DFT results

Si: silicon with 2 B and 1 N added, and 2 Si removed, in charge state −1, structure d6d95c; r2SCAN; ΔE vs. initial structure: -0.79 eV